Calculated properties

KCu2Se2 (space group I4/mmm, No. 139) (r2SCAN-optimized geometry) was studied in HSE06 hybrid DFT, where its a-axis ρ₀λ figure of merit in the constant-mean-free-path approximation equals 17.5 ×10⁻¹⁶ Ω m², its ρλ along the c axis at constant λ equals 155 ×10⁻¹⁶ Ω m² and its ρλ (constant λ, from direction-averaged σ) equals 24.8 ×10⁻¹⁶ Ω m².

SrCd2Ge2 (space group I4/mmm, No. 139) (r2SCAN-optimized geometry) was studied in LAK, where its a-axis ρ₀λ figure of merit in the constant-mean-free-path approximation equals 27.2 ×10⁻¹⁶ Ω m², its ρλ along the c axis at constant λ equals 16.3 ×10⁻¹⁶ Ω m² and its ρλ (constant λ, from direction-averaged σ) equals 22.3 ×10⁻¹⁶ Ω m².

Within r2SCAN meta-GGA, NaBa2O (space group Cmme, No. 67) (r²SCAN geometry, a < c < b setting) (remark: without dispersion, so weakly bound layers or chains may lie too far apart) is found to have an a-axis ρ₀λ figure of merit in the constant-mean-free-path approximation of 39.9 ×10⁻¹⁶ Ω m², a b-axis ρ₀λ figure of merit in the constant-mean-free-path approximation of 32.6 ×10⁻¹⁶ Ω m², a ρλ along the c axis at constant λ of 48.3 ×10⁻¹⁶ Ω m² and a ρλ (constant λ, from direction-averaged σ) of 39.3 ×10⁻¹⁶ Ω m².

Within HSE06 hybrid DFT, SrCu2Si2 (space group I4/mmm, No. 139) (remark: not checked against measurements) is found to have an a-axis ρ₀λ figure of merit in the constant-mean-free-path approximation of 13.9 ×10⁻¹⁶ Ω m², a ρλ along the c axis at constant λ of 10.3 ×10⁻¹⁶ Ω m² and a (ρ₀λ)_avg, average over transport directions, constant mean free path of 12.5 ×10⁻¹⁶ Ω m².

Within LAK, HfNiGa (space group P-62m, No. 189) (r2SCAN-optimized geometry) is found to have an a-axis ρ₀λ figure of merit in the constant-mean-free-path approximation of 465 ×10⁻¹⁶ Ω m², a ρλ along the c axis at constant λ of 8.79 ×10⁻¹⁶ Ω m² and a ρλ (constant λ, from direction-averaged σ) of 25.4 ×10⁻¹⁶ Ω m².

Within HSE06 hybrid DFT, PtCu3 (space group Pm-3m) (remark: not checked against measurements) is found to have a ρ₀ × λ, isotropic constant electron mean free path of 9.48 ×10⁻¹⁶ Ω m².

Within r2SCAN + SOC, HfAuGa (space group P-6m2) (r2SCAN structure) is found to have an a-axis ρ₀λ figure of merit in the constant-mean-free-path approximation of 42.1 ×10⁻¹⁶ Ω m², a ρλ along the c axis at constant λ of 36.3 ×10⁻¹⁶ Ω m² and a ρλ (constant λ, from direction-averaged σ) of 40.0 ×10⁻¹⁶ Ω m².

Within HSE06 hybrid DFT, Ti2CdC (space group P6_3/mmc, No. 194) (r2SCAN-optimized geometry) is found to have an a-axis ρ₀λ figure of merit in the constant-mean-free-path approximation of 10.5 ×10⁻¹⁶ Ω m², a ρλ along the c axis at constant λ of 62.4 ×10⁻¹⁶ Ω m² and a ρλ (constant λ, from direction-averaged σ) of 14.5 ×10⁻¹⁶ Ω m².